Calculated properties

compound	symmetry	case	method	remark	CBM depth below vacuum [eV]	experiment
SbN	-	sheet	LDA	doubtful: it relaxed to a cell whose proportions differ from the given one's by over 8%	3.2	-
MgTe	-	(10-10) film, about 7 Å thick	PBEsol+D4	-	4.1	-
Cd₂SeTe	P3m1	(112̄0) face, 6.8 Å thick layer	PBE	-	4.0	-
Cd4S3Se	Cm	(010) surface, 8.5 Å film	PBE+D3	-	4.0	-
beta-CuI	P6₃mc	(101̄0) face, 14.5 Å thick layer	rev-vdW-DF2	-	3.4	CuI (F-43m): electron affinity 3 eV
In3Ga2As3Sb2	R3m	(11-20) surface, 8.6 Å film	PBEsol	-	4.0	-
Ge2Sb2Se5	P-3m1	sheet, 2 layers	rev-vdW-DF2	-	4.9	-
Janus SnSSe	-	2D form, 2L	HSEsol	doubtful	5.0	-
In₂CS	P3m1	(112̄0) face, 5.7 Å thick layer	rSCAN	-	4.5	-
Hf₃SSe₅	R3	2D form, 1L	rev-vdW-DF2	-	5.2	-
ZnTe	F-43m	(110) surface, 17.3 Å film	r2SCAN	-	3.3	ZnTe (F-43m): electron affinity 3.5 eV (approximate value)
tetragonal HfO₂	-	(100) face, 3.6 Å thick layer	PBE	-	2.3	HfO2 (phase not stated): electron affinity 2.5 eV
SrCaTe₂	P4/mmm	(110) face, 19.4 Å thick layer	PBEsol+D3(BJ)	-	2.6	-
K₃AuGe₄	Pmmn	(100) face, 16.4 Å thick layer	r2SCAN	-	2.7	-
YSc5N6	Cmmm	(010) surface, 6.8 Å film	PBEsol	-	3.6	-
GeSi₅	Imm2	(010) face, 17.4-Å-thick slab passivated with hydrogen	PBE0@PBE	-	3.2	-
SnGeTe2	P4/mmm	(110) surface, 15.3 Å film	HSE06	doubtful: the step to a band edge, which was taken from another method's bands, may not hold here	3.9	-
MgIn₂TiN₄	P6̄m2	(112̄0) face, 3.5 Å thick layer	PBEsol	-	3.5	-
AlBN₂	R3m	(112̄0) face, 7.2 Å thick layer	PBE	-	2.8	-
PbMgSeTe	R3m	(112̄0) face, 8.5 Å thick layer	PBE	-	3.5	-
Sn2STe	Cm	(010) surface, 6.4 Å film	PBEsol	-	4.2	-
Sn₃TeSe₅	-	2D form	PBE	doubtful	5.4	-
SiO₂	-	slab cut parallel to the (100) plane, t ≈ 13 Å, outermost O atoms replaced with S	PBE	-	3.7	-
K₂O	P3̄	(0001) face, 18.1 Å thick layer	PBE	-	1.2	-